rhombohedral In5N3As2 in R-3m, No. 166 was studied in PET-OMat-S (machine-learned potential), where its enthalpy of formation equals 0.28 eV per atom.